Simulation summary

rev-vdW-DF2 predicts that GaBN$_2$ in P$\bar{6}$2m has a hole conductivity effective mass (directional harmonic mean) of 1.177 m₀. SCAN gives ordered AlAs$_{0.25}$Sb$_{0.75}$ in I$\bar{4}$2m a hole conductivity effective mass (directional harmonic mean) of 0.203 m₀, a Hill-averaged shear modulus G$_H$ of 34.97 GPa, an isotropic Young's modulus in the Voigt–Reuss–Hill (VRH) scheme of 87.97 GPa, a C$_{11}$ of 93.03 GPa and a C$_{12}$ of 44.31 GPa. DFT-PBE predicts that ScAlSi$_2$O$_7$ in C2 (-0.75% biaxial strain in the (100) plane) has a hole conductivity effective mass (directional harmonic mean) of 2.442 m₀, a strain energy E$_s$ of 1.086 meV atom⁻¹ and a ⟨σ$_∥$⟩ (tension positive) of -1.880 GPa. PBE+D3(BJ) predicts that W$_3$MoSe$_6$Te$_2$ in Pmm2 has a hole conductivity effective mass (directional harmonic mean) of 0.994 m₀. DFT (LDA) predicts that Al$_3$P$_2$As in P3m1 has a hole conductivity effective mass (directional harmonic mean) of 0.307 m₀. GLLB-SC predicts that ordered Cd$_{0.5}$Mg$_{0.5}$Te in P3m1 (-0.8% biaxial strain in the (0001) plane) has a hole conductivity effective mass (directional harmonic mean) of 0.361 m₀. DFT-PBE gives HfZr$_2$SiO$_8$ in I$\bar{4}$ (+1.5% shear strain between [001] and [100]) a hole conductivity effective mass (directional harmonic mean) of 2.236 m₀, a strain energy E$_s$ of -0.073 meV atom⁻¹ and a σ$_{shear}$ of -0.136 GPa. DFT-PBEsol predicts that SnSi$_2$C$_3$ in I$\bar{4}$m2 (-1.2% biaxial strain in the (001) plane) has a hole conductivity effective mass (directional harmonic mean) of 0.439 m₀, a strain energy E$_s$ of 3.926 meV atom⁻¹ and a ⟨σ$_∥$⟩ (tension positive) of -4.310 GPa. DFT-PBE gives LuF$_3$ in P$\bar{3}$m1 (+2.4% biaxial strain in the (0001) plane, other dimensions held) a hole conductivity effective mass (directional harmonic mean) of 2.485 m₀, a strain energy E$_s$ of 8.821 meV atom⁻¹ and a ⟨σ$_∥$⟩ (tension positive) of 4.732 GPa. DFT-PBEsol predicts that Ga5P4As in R3m (-0.8% uniaxial strain along [1-100]) has a hole conductivity effective mass (directional harmonic mean) of 0.197 m₀, a strain energy E$_s$ of 0.549 meV atom⁻¹ and a σ (uniaxial, tension positive) of -1.065 GPa. WC predicts that KSbN$_2$O$_8$ in R$\bar{3}$ has a hole conductivity effective mass (directional harmonic mean) of 2.740 m₀. DFT-PBEsol predicts that a two-dimensional (2D) nanosheet of MoSeTe (-0.75% uniaxial strain in its plane, at right angles to a shortest lattice vector) has a hole conductivity effective mass (directional harmonic mean) of 0.831 m₀. DFT-PBEsol gives α-Si$_3$N$_4$ in P31c (-3% biaxial strain in the (0001) plane, other dimensions held) a hole conductivity effective mass (directional harmonic mean) of 1.488 m₀ and a ⟨σ$_∥$⟩ (tension positive) of -17.89 GPa. PBE+D3(BJ) predicts that MgSn$_3$Cd$_2$O$_6$ in P4mm (at 1.5 GPa) has a hole conductivity effective mass (directional harmonic mean) of 0.802 m₀. mBJ predicts that Sc$_5$AlIn$_2$N$_8$ in P2 (-2.25% biaxial strain in the (001) plane, other dimensions held) has a hole conductivity effective mass (directional harmonic mean) of 0.919 m₀. DFT-PBEsol gives YSc$_3$InN$_5$ in Cm (+2% biaxial strain in the (010) plane, other dimensions held) a hole conductivity effective mass (directional harmonic mean) of 0.522 m₀ and a ⟨σ$_∥$⟩ (tension positive) of 8.478 GPa.